DFT results

Crystal; Case; Method; Remark; Fermi level above the amorphous HfO2 VBM at which charge states 0 and -2 have equal formation energy [eV]
O vacancy with Mg in place of Hf beside it near the interface of amorphous HfO2 on amorphous SiO2; 1.2 angstroms inside the HfO2 (amorphous) from interface 1; TASK; "one site in one model; the glass itself may hold the carrier; a nearby site is lower; a lower state of another sort isn't counted; the same calculation in HSE06 missed its lab check"; 4.42